Calculated properties

| Crystal | Space group | Case | Functional | Remark | Result |
|---|---|---|---|---|---|
| rhombohedral MgSn2Sb2 | R-3m | - | HSE06 | without LO-TO splitting | top zone-centre optical mode 175 cm-1 |
| scheelite-type CaSeO4 | - | same cell size and shape as CaMoO4 | AM05 | - | effective mass of electrons 0.54 m0 |
| tetragonal Cu3Ga3SiSe8 | P-4 | - | MS2 | - | calculated smallest valence-to-conduction band gap at the same k-point 1.103 eV |
| monoclinic Rb2TlTb3S6 | C2/m | - | HSE06 | - | calculated E_gap 2.84 eV |
| AgGaOS | P21/c | - | M06-HF | - | optical absorption threshold at 10 per micron 8.117 eV; reflectivity R(λ = 589 nm) 8.341 %; real refractive index (589 nm) 1.812; optical constant k at λ = 589 nm 0.000; real refractive index (193 nm) 2.011; optical constant k at λ = 193 nm 0.000 |
| tetragonal CrRu4 | I4/m | - | EV93 | - | D(E) averaged from about 0.2 eV below to about 0.2 eV above E_F 1.236 states/eV per atom |
| TiNi6Ga | P4/mmm | on the lattice of CoNi6Ga | r2SCAN | - | D(E) averaged from about 0.2 eV below to about 0.2 eV above E_F 0.739 states/eV per atom |
| monoclinic HfSbO4 | C2/m | - | vdW-DF2 | - | D(E) averaged from about 0.2 eV below to about 0.2 eV above E_F 0.423 states/eV per atom |
| orthorhombic Co5GaC2 | Immm | +0.5% (001) biaxial strain | PBEsol | - | maximum distance from C to its first-shell neighbors 2.125 Å; out-of-plane strain normal to (001) -0.621 % |
| orthorhombic CuAsN2 | Fdd2 | I-42d-type ordering | HSE06 | - | calculated E_gap 1.35 eV |
| trigonal BaRhBiO6 | P-31m | - | BEEF-vdW | - | calculated E_gap 0.00 eV |
| triclinic GaB4As3PSb | P1 | - | LDA | - | harmonic mean of the directional hole effective masses 0.232 m0 |
| monoclinic ZrTaAg8 | C2/m | - | PET-MAD-S 1.6 (machine-learned potential) | - | wavenumber of the lowest-lying optical phonon at the Brillouin zone centre (negative if imaginary) 55.05 cm-1 |
| orthorhombic Ga4Al3N4As3 | Imm2 | - | PBEsol | - | v_t (polycrystal) 3.396 km s⁻¹; Debye temperature from elastic constants 457.4 K |
| tetragonal Ca2Ir4InGe3 | P-4m2 | uniaxially strained by -1.2% along [001] | MACE-MPA-0 (machine-learned potential) | - | elastic strain energy 0.626 meV/atom; stress along the uniaxial loading direction (positive for tension) -0.857 GPa |
| cubic Ca3GeO5 | P-43m | (001) plane strained biaxially by -1.5%, remaining dimensions unchanged | vdW-DF2 | - | elastic strain energy 4.492 meV/atom; mean in-plane stress σ_∥ (positive = tensile) -3.162 GPa |
| hexagonal Kr | P63/mmc | P = 2 GPa | HSE06+D3 | - | ΔV/V -31.46 % |
| tetragonal ZnAl2GeO6 | P4/mmm | - | WC | - | D(E) averaged from about 0.2 eV below to about 0.2 eV above E_F 0.179 states/eV per atom |
| tetragonal Ga4N2AsSb | P-4m2 | - | PBEsol | doubtful | reflectivity R(λ = 589 nm) 22.11 %; real refractive index (589 nm) 2.620 |
| triclinic C4H12P10S8 | P-1 | P = 1 GPa | PBEsol+D3(BJ) | - | calculated smallest valence-to-conduction band gap at the same k-point 0.629 eV |
| trigonal CrIrGa | P3m1 | - | PBEsol | doubtful | heat of formation -0.20 eV atom⁻¹ |
| triclinic Ag4B4TeSSe6 | P1 | - | HSEsol | - | calculated smallest valence-to-conduction band gap at the same k-point 2.251 eV |
| monoclinic Pt2Ni3Al5 | C2/m | - | r2SCAN | - | d_min(Ni–first shell) 2.465 Å; maximum distance from Ni to its first-shell neighbors 2.997 Å |
| tetragonal Nb2MnFeIr2Al2 | P-4m2 | - | r2SCAN | - | D(E) averaged from about 0.2 eV below to about 0.2 eV above E_F 0.737 states/eV per atom; electron spin polarization in an energy window around E_F 12.97 %; maximum site-projected spin moment 3.632 Bohr magnetons |